Simulation summary

CH3C(CH2)OH* dissociation to CH2C(CH2)OH* + H* at the (111) surface of nickel by harmonic transition-state theory on r2SCAN+rVV10//rev-vdW-DF2 (remark: the same calculation in rev-vdW-DF2 missed its lab check on barriers) -> log10 of the rate constant of the forward reaction in s⁻¹ at 200 °C 6.5, log10 of the rate constant of the forward reaction in s⁻¹ at 300 °C 7.6, log10 of the rate constant of the forward reaction in s⁻¹ at 400 °C 8.4, log10 k_b (s⁻¹ per site, unit coverages) at 300 °C 4.1, log10 of the reactive uptake coefficient per gas-surface collision at T = 300 °C 0.0
splitting of Ni(C2H5)Cl* into NiCl* + C2H5* on the mixed aluminum/nickel-terminated NiAl(110) surface by harmonic transition-state theory on optB88-vdW//rev-vdW-DF2 (remark: the same calculation in rev-vdW-DF2 missed its lab check on barriers) -> log10 of the rate constant of the forward reaction in s⁻¹ at 200 °C 6.0, log10 of the rate constant of the forward reaction in s⁻¹ at 300 °C 7.0, log10 of the rate constant of the forward reaction in s⁻¹ at 400 °C 7.8, log10 k_b (s⁻¹ per site, unit coverages) at 300 °C 10.4
dissociation of adsorbed CH2NCH into adsorbed CH2N and CH on the Si-terminated (112) surface of tetragonal MoSi2 by harmonic transition-state theory on optB88-vdW//rev-vdW-DF2 (remark: the same calculation in rev-vdW-DF2 missed its lab check on barriers; the surface itself rearranges) -> log10 of the rate constant of the forward reaction in s⁻¹ at 200 °C -0.5, log10 of the rate constant of the forward reaction in s⁻¹ at 300 °C 1.9, log10 of the rate constant of the forward reaction in s⁻¹ at 400 °C 3.6, log10 k_b (s⁻¹ per site, unit coverages) at 300 °C -4.0
Ta(CH3)3Cl2* + SiI3* → Ta(CH3)3Cl* + SiClI3* on TaSi2(10-12) (Si termination) by harmonic transition-state theory on rev-vdW-DF2 (remark: this method missed its lab check on barriers) -> common logarithm of the rate constant of the forward reaction in s⁻¹ per site, at 200 °C and unit coverages -7.9, common logarithm of the rate constant of the forward reaction in s⁻¹ per site, at 300 °C and unit coverages -4.2, common logarithm of the rate constant of the forward reaction in s⁻¹ per site, at 400 °C and unit coverages -1.6, log10 k_b (s⁻¹ per site, unit coverages) at 300 °C 4.6
reaction Al(CH3CH(CH2)CH3)3* → Al(CH3CH(CH2)CH3)2* + CH3CH(CH2)CH3* on Al-terminated θ-CuAl2(001) precovered with 1.1 acac per nm², 1.83 nm² cell, acac: acetylacetonate by harmonic transition-state theory on RPBE//rev-vdW-DF2 (remark: the surface itself rearranges; the barrier may be too high, as the path starts above the reactants' lowest state; the layer rearranges into a higher form than its reference, and a lower one may exist; may be too fast, as any rise to the separated fragments isn't counted; the reactant is unbound in this method, so this means little) -> log10 of the rate constant of the forward reaction in s⁻¹ at 200 °C 8.4, log10 of the rate constant of the forward reaction in s⁻¹ at 300 °C 9.1, log10 of the rate constant of the forward reaction in s⁻¹ at 400 °C 9.6
the reaction RuF* → Ru* + F* on Ru(0001) precovered with 15.7 Si per nm², 1.02 nm² cell by harmonic transition-state theory on optB88-vdW//rev-vdW-DF2 (remark: the same calculation in rev-vdW-DF2 missed its lab check on clean surfaces' barriers; the barrier may be too high, as the path starts above the reactants' lowest state; the saddle has no imaginary mode on a rigid slab; the layer is metastable; an earlier saddle may be higher) -> log10 of the rate constant of the forward reaction in s⁻¹ at 200 °C 6.9, log10 of the rate constant of the forward reaction in s⁻¹ at 300 °C 7.9, log10 of the rate constant of the forward reaction in s⁻¹ at 400 °C 8.5, log10 k_b (s⁻¹ per site, unit coverages) at 300 °C 7.8
H–N bond cleavage in adsorbed NH on Mo(111), leaving H* and N* by harmonic transition-state theory on optB88-vdW//rev-vdW-DF2 (remark: the same calculation in rev-vdW-DF2 missed its lab check on barriers) -> log10 of the rate constant of the forward reaction in s⁻¹ at 200 °C 6.0, log10 of the rate constant of the forward reaction in s⁻¹ at 300 °C 7.3, log10 of the rate constant of the forward reaction in s⁻¹ at 400 °C 8.2, log10 k_b (s⁻¹ per site, unit coverages) at 300 °C 2.8
formation of Al(CH3CH(CH2)CH3)F* and CH3CH(CH2)CH3* from Al(CH3CH(CH2)CH3)2F* on the Al-terminated (110) facet of γ-phase TiAl by harmonic transition-state theory on r2SCAN+rVV10//rev-vdW-DF2 (remark: the same calculation in rev-vdW-DF2 missed its lab check on barriers; the slab's lower magnetic state isn't used) -> log10 of the rate constant of the forward reaction in s⁻¹ at 200 °C 11.0, log10 of the rate constant of the forward reaction in s⁻¹ at 300 °C 11.3, log10 of the rate constant of the forward reaction in s⁻¹ at 400 °C 11.5, log10 k_b (s⁻¹ per site, unit coverages) at 300 °C 11.1, log10 of the reactive uptake coefficient per gas-surface collision at T = 300 °C 0.0
reaction Ir(EtCp)(chd)* + O* → Ir(cyclo[CH2CHCHCHCHCH])(EtCp)* + OH* on Ir(111) precovered with 7.4 O per nm², 1.61 nm² cell, chd: 1,3-cyclohexadiene by harmonic transition-state theory on optB88-vdW//rev-vdW-DF2 (remark: the same calculation in rev-vdW-DF2 missed its lab check on clean surfaces' barriers; includes a transfer of charge that depends on the cell, and is probably overstated; an adsorbed state may be short-lived; the barrier may be too high, as the path starts above the reactants' lowest state; may be too fast, as any rise to the separated fragments isn't counted) -> common logarithm of the rate constant of the forward reaction in s⁻¹ per site, at 200 °C and unit coverages 4.3, common logarithm of the rate constant of the forward reaction in s⁻¹ per site, at 300 °C and unit coverages 5.8, common logarithm of the rate constant of the forward reaction in s⁻¹ per site, at 400 °C and unit coverages 6.8
loss of one H atom from adsorbed CH3CCH to the surface, forming CH3CC* and H*, on Si-terminated Mo5Si3(110) by harmonic transition-state theory on optB88-vdW//rev-vdW-DF2 (remark: the same calculation in rev-vdW-DF2 missed its lab check on barriers) -> log10 of the rate constant of the forward reaction in s⁻¹ at 200 °C -1.6, log10 of the rate constant of the forward reaction in s⁻¹ at 300 °C 1.0, log10 of the rate constant of the forward reaction in s⁻¹ at 400 °C 2.9, log10 k_b (s⁻¹ per site, unit coverages) at 300 °C 2.1, log10 of the reactive uptake coefficient per gas-surface collision at T = 300 °C 0.0
reaction Ir(Cp)* → Ir* + (Cp)* on Al/Ir-terminated IrAl(110) by harmonic transition-state theory on rev-vdW-DF2 (remark: this method missed its lab check on barriers; DFT didn't follow the whole path) -> log10 of the rate constant of the forward reaction in s⁻¹ at 200 °C -3.8, log10 of the rate constant of the forward reaction in s⁻¹ at 300 °C -1.0, log10 of the rate constant of the forward reaction in s⁻¹ at 400 °C 0.9, log10 k_b (s⁻¹ per site, unit coverages) at 300 °C 8.7
SiCl3(ads) → SiCl2(ads) + Cl(ads) on Si-terminated PtSi(011) (axes b < a < c) by harmonic transition-state theory on RPBE//rev-vdW-DF2 -> log10 of the rate constant of the forward reaction in s⁻¹ at 200 °C 5.3, log10 of the rate constant of the forward reaction in s⁻¹ at 300 °C 6.6, log10 of the rate constant of the forward reaction in s⁻¹ at 400 °C 7.5, log10 k_b (s⁻¹ per site, unit coverages) at 300 °C 4.8